{"compound": "monoclinic Hg7SeSTe5", "space_group": "Cm", "system": "(001)-plane biaxial strain: -0.75%", "method": "LDA", "ΔE vs. the undeformed cell [meV per atom]": 0.873, "average in-plane stress (tensile positive) [GPa]": -0.579}
{"compound": "monoclinic Ta3NbO10", "space_group": "Pm", "system": "ε = +1% along [010], all other strain components zero", "method": "MACE-MPA-0 (machine-learned potential)", "remark": "doubtful", "ΔE vs. the undeformed cell [meV per atom]": 2.720, "applied uniaxial stress (σ > 0 for tension) [GPa]": 6.010}
{"compound": "cubic SrB6 (strontium hexaboride)", "space_group": "Pm-3m", "system": "under uniaxial strain of -1.6% in the [110] direction", "method": "PBEsol", "ΔE vs. the undeformed cell [meV per atom]": 1.886, "applied uniaxial stress (σ > 0 for tension) [GPa]": -3.560}
{"compound": "monoclinic ZnSnO3 (zinc metastannate)", "space_group": "C2/m", "system": "under uniaxial strain of +1.5% in the [001] direction", "method": "MACE-MPA-0 (machine-learned potential)", "ΔE vs. the undeformed cell [meV per atom]": 0.970, "applied uniaxial stress (σ > 0 for tension) [GPa]": 1.642}
{"compound": "MgZnO2", "space_group": "P4/mmm", "system": "-2.25% biaxial strain in the (100) plane, other dimensions held", "method": "rigid-ion Morse (force field)", "ΔE vs. the undeformed cell [meV per atom]": 13.53, "average in-plane stress (tensile positive) [GPa]": -11.00}
{"compound": "orthorhombic MnFe2Pt2Ni7", "space_group": "Pmmm", "system": "ε = +2% along [001], all other strain components zero", "method": "PET-OMat-S (machine-learned potential)", "ΔE vs. the undeformed cell [meV per atom]": 3.709, "applied uniaxial stress (σ > 0 for tension) [GPa]": 4.883}
{"compound": "alpha-cesium chloride", "system": "(001)-plane biaxial strain: +1%", "method": "PET-OMat-S (machine-learned potential)", "ΔE vs. the undeformed cell [meV per atom]": 0.828, "average in-plane stress (tensile positive) [GPa]": 0.350}
{"compound": "RuNiSi2", "space_group": "P21", "system": "+2% uniaxial strain along [010]", "method": "MACE-MPA-0 (machine-learned potential)", "ΔE vs. the undeformed cell [meV per atom]": 2.932, "applied uniaxial stress (σ > 0 for tension) [GPa]": 3.770}